{"formula": "amorphous SiO2 with 4.1 OH per nm²", "case": "tricarbonyl(trimethylenemethane)ruthenium adsorbed on a full inhibitor layer of trimethoxy(propyl)silane (bound by Si(nPr)(OMe)3 + H* → SiC5H13O2* + CH4O; 2.8 per nm²), less one molecule per cell,, 1.45 nm² cell", "xc": "optB88-vdW//r2SCAN+rVV10", "remark": "not checked against measurements; one patch of a glass that a learned potential made; the slab has a lower form", "molecular E_ads, negative for exothermic adsorption [eV]": -1.09}